Simulation summary

compound; symmetry; system; method; remark; result
W on the Al site at the coincidence interface between Al3Sc(111) and N-terminated TiN(111); -; solute on the most open Al site, one per 0.87 nm², 1:4 cell match, 0° rotation, TiN strain -3.4% and -3.4%; r2SCAN meta-GGA; "not checked against measurements; an idealized interface, with no sites tried inside the TiN; a lower, rearranged form isn't counted"; E_seg relative to a substitutional site in bulk Al3Sc (negative if bound) -0.12 eV
diamond cubic Si; Fd-3m; Zn on Si's site next to interstitial Co, in its lowest form at each charge; r2SCAN meta-GGA; the spin is unsure; "relaxation volume of the defect with charge 0 2.5 Å3; biaxial strain coefficient of the defect formation energy ((001) plane, tensile positive), lowest value over all orientations, charge state 0 -52 meV/%; biaxial strain coefficient of the defect formation energy ((001) plane, tensile positive), highest value over all orientations, charge state 0 -3 meV/%; strain derivative of the defect formation energy for uniaxial stress along [110] (tensile strain positive), charge state 0, minimum over defect orientations -37 meV/%; dE_f/dε for uniaxial stress ∥ [110] (ε > 0 in tension, q = 0, max. over orientations) 34 meV/%"
clean Mo(110); -; ordered monolayer of the alcohol C4H10O (R-OH → RO* + ½ H2, R = butyl), 4.77 molecules per square nanometre, with 1 in the computational cell; r2SCAN+rVV10 on rev-vdW-DF2 geometries; not checked against measurements; "grafting energy per molecule from the vapour onto the ungrafted surface (favourable when negative) -1.97 eV; φ (uncoated substrate) 4.76 eV"
S on N's site near the interface of SiO2 on the polar faces of GaN; -; 3.9 Å into the GaN from interface 1, the Ga face, (0001), of GaN against SiO2; HSE06 hybrid DFT; "one site in one model; one charge is only metastable; this method missed its lab check"; thermodynamic charge transition level ε(+1/-1) referenced to the GaN valence band maximum 3.39 eV
clean (100) facet of MgO; -; etch step CCl4(g) → CCl3 (on 2 Mg) + Cl (on 2 Mg), where the CCl3 is held only through its Cl, with no bond from its C to the surface (CCl4 breaking its C-Cl bond), cell area 1.41 nm²; RPBE//r2SCAN+rVV10; "not checked against measurements; a far lower form of the product probably exists"; reaction energy ΔE_r (product relative to isolated reactants) 1.73 eV
Al_P point defect in unsupported 1L black phosphorus; -; -; r2SCAN+rVV10 + SOC; such values missed their lab check; "(-1/0) level relative to the valence band maximum 1.29 eV; (-1/0) level's depth below the conduction band minimum -0.26 eV; CTL (0/-1) w.r.t. vacuum -3.90 eV"
sinoite (Si2N2O); -; N_O–N_O, charge +1, spin 1/2, about Cs symmetry, nucleus: Si with 1 O at 1.62 Å and 3 N at 1.72 to 1.75 Å, 5.59 Å from the atom with the most spin, mean of 2 alike; HSE06 hybrid DFT; the isotropic part lacks core polarization; "eigenvalue of A(²⁹Si) closest to zero -1.37 MHz; ²⁹Si A-tensor principal component of second-largest magnitude -1.44 MHz; largest-magnitude principal value of the ²⁹Si hyperfine tensor -2.01 MHz"
SiMe3Cl adsorbed on bare anatase TiO2(001); -; adsorbed without dissociation, 0.78/nm²; HSE06-D3//r2SCAN+rVV10; "not checked against measurements; the real surface's reconstruction is left out; the surface is metastable, as it has a lower form; at best metastable, as a reacted form is lower in r2SCAN+rVV10"; adsorption energy, negative when adsorption is favourable -0.88 eV
Zr; P63/mmc; Be on Zr's site; r2SCAN meta-GGA; not checked against measurements; Be defect formation energy (reference: elemental bulk Be) 0.80 eV
clean Ta(110); -; "surface Ta atom (bonded to 10 Ta, and to 2 Cl of the adsorbate; 0.1 Å above the adsorbate-free surface's top heavy atom) beside the adsorbed product of the step WCl5 → WCl4* + Cl*, adsorbate coverage of 0.81 per nm²"; RPBE ΔSCF on r2SCAN+rVV10 geometries; "its lab check passed, but had no case like this; the product may have lower forms"; "Ta 4f7/2 core-level binding energy relative to E_F (calibrated against one experimental peak) 22.16 eV; Ta 4f7/2 CLS relative to the substrate component 0.59 eV"
gallium nitride GaN; -; F_N–Mg_Ga, spin-1/2 center with charge 0 and roughly C1 symmetry; HSE06 hybrid DFT; this charge is never the stable one; "sum of F atomic spin populations 0.13 electrons; sum of Ga atomic spin populations 0.50 electrons; sum of Mg atomic spin populations 0.03 electrons; sum of N atomic spin populations 0.34 electrons"
SiO2 layer on the 4H-SiC(1-100) surface; -; "C atom (bonded to 4 Si at 1.86 to 1.95 Å; 3.1 Å from the defect's centre; 3.7 Å into the 4H-SiC from the interface) at a C vacancy (charge +2; 5.6 Å into the 4H-SiC from the interface) in a stack"; PBEsol ΔSCF on HSE06 geometries; "atoms' shifts narrowly missed their lab check; one small model of the interface"; "shift in the carbon 1s core-electron binding energy from its mean inside the pristine 4H-SiC 0.90 eV; initial-state C 1s CLS vs. the mean line of the defect-free 4H-SiC interior 1.04 eV; final-state (FS) part of the carbon 1s photoemission line shift from the interior average of the 4H-SiC in the absence of the defect -0.14 eV"
C2H5 adsorbed on Ru(0001) precovered with 1.3 PhEt per nm²; -; 1.59 nm² cell, PhEt: ethylbenzene; rev-vdW-DF2; "this method missed its lab check on clean surfaces; the clean surface's cell may differ in width"; change in adsorption energy relative to the clean surface (positive = weaker binding) 0.20 eV
amorphous 1:4:1 indium-gallium-zinc oxide; -; "Ga atom (bonded to 4 O; 2.62 Å from the defect) at interstitial H (charge -1; as H on metal; nearest metals Zn at 1.7 Å, Zn at 1.7 Å, Ga at 2.6 Å, Ga at 3.1 Å and In at 3.3 Å)"; HSE06 on r2SCAN geometries; "such values missed their lab check; a learned potential made the glass; usually not the lowest form at this charge"; gallium-71 quadrupolar coupling C_Q -15.7 MHz
ferroelectric orthorhombic HfO2; -; Ta_Hf–Y_Hf, charge -1, spin 1/2, about C1 symmetry, nucleus: Hf with 7 O at 1.99 to 2.25 Å, 3.93 Å from the atom with the most spin; PBEsol on HSE06 geometries; "hardly checked against measurements for such a metal; the electron may be partly the host's own; the isotropic part lacks core polarization"; "¹⁷⁷Hf isotropic hyperfine parameter a_iso 9.91 MHz; ¹⁷⁷Hf anisotropic hyperfine parameter b (A∥ = a + 2b) 0.61 MHz"
gas-phase dissociation CoCp(CO)(py)⁺ → CoCp(py) + CO⁺; -; py: pyridine; ωB97M-V//ωB97X-D3(BJ); "not checked against measurements; the double hybrid and the other functionals disagree"; dissociation energy (T = 0 K) 9.72 eV
gas-phase ion-pair formation e⁻ + MgH(NMe2) → MgH⁻ + NMe2⁺ (rearranged) + e⁻; -; -; ωB97M-V//ωB97X-D3(BJ); not checked against measurements; thermochemical threshold E_th(0 K) 7.87 eV
reaction Ni(Me-amd)2* → Ni(Me-amd)* + Me-amd* on Ni/Si-terminated NiSi(111) precovered with 2.6 H per nm²; -; 1.54 nm² cell, Me-amd: N,N'-dimethylacetamidinate; harmonic transition-state theory on rev-vdW-DF2; "this method missed its lab check on clean surfaces' barriers; the saddle has no imaginary mode on a rigid slab; may be too fast, as any rise to the separated fragments isn't counted"; "lg(k_fwd/s⁻¹) at 200 °C 9.5; lg(k_fwd/s⁻¹) at 300 °C 10.1; lg(k_fwd/s⁻¹) at 400 °C 10.5; log10 of the reactive uptake coefficient at 300 °C, excluding site blocking by the layer 0.0"
atom of zirconium in place of silicon at the coincidence boundary between Si-terminated (111) CoSi2 and Ta-terminated (0001) TaN of the WC structure type; -; A = 0.86 nm² per solute, coincidence lattice of 7:12 surface meshes, azimuthal rotation 10.9°, TaN strained by -2.2% and -2.2%; RPBE; "not checked against measurements; an idealized interface, with no sites tried inside the TaN"; lowest segregation energy, referenced to a substitutional site in bulk CoSi2 (negative values favour segregation) -1.33 eV
α-cristobalite SiO2(101) with a single-silanol density of 4.9 nm⁻²; -; gain peak (mostly the bend of CH bonded to two C and Hf) in the infrared difference spectrum (after less before, reacting groups only, field normal to the surface, 20 cm-1 line width) of the step O-H* + Hf(MeCp)2Me(OMe) → O-Hf(MeCp)2Me* + MeOH, 1.6 nm² surface cell; r2SCAN+rVV10; "not checked against measurements; the product may have lower forms"; ΔI_IR gained per cell (equal-height single line) 3.2 km/mol
a-Si3N4 with NH2 and NH surface densities of 4.3 and 4.3 nm⁻²; -; "band of the symmetric N-H stretch of NH2 bonded to Si (the higher in wavenumber of 2 such; one mode per cell) at the reacting site after the step N-H* + SiMe3(NMe2) → N-SiMe3* + HNMe2, 1.2 nm² surface cell"; DFT (PBEsol); "one small patch, and a learned potential made the glass; the product may have lower forms"; d_avg of the bonds involved in the stretching mode 1.024 Å
bare bixbyite-type In2O3(111); -; ligand transfer O* + CF4 → O-CF3* + F*, which hands F to a top In atom (originally bonded to 5 O), 1.78 nm² supercell; ωB97M-V//r2SCAN+rVV10; "not checked against measurements; the ligand ends on another atom"; "activation energy from the adsorbed state 2.73 eV; transition-state energy relative to the separated reactants 2.38 eV; reverse activation energy 4.43 eV; overall barrier (largest rise from any state to a later one) 2.73 eV"
clean Ir(111); -; ordered monolayer of the thiol C6H5F9S (R-SH → RS* + ½ H2, R = 1H,1H,2H,2H-perfluorohexyl), 2.24 molecules per square nanometre, with 1 in the computational cell; BEEF-vdW on rev-vdW-DF2 geometries; not checked against measurements; φ (uncoated substrate) 5.72 eV
beta-Ga2O3; -; Ca_Ga–Ge_Ga, charge +1, spin 1/2, on the Ga site with 4 O at a mean 1.84 Å and the Ga site with 6 O at a mean 2.00 Å, about C1 symmetry, nucleus: O with 3 Ga at 1.84 to 1.96 Å, 2.81 Å from the atom with the most spin; r2SCAN on HSE06 geometries; in a test radical the isotropic part was over 25% off the all-electron value; "a_iso(¹⁷O) -17.0 MHz; axial component of the ¹⁷O hyperfine tensor, (A∥ − A_iso)/2 -15.2 MHz"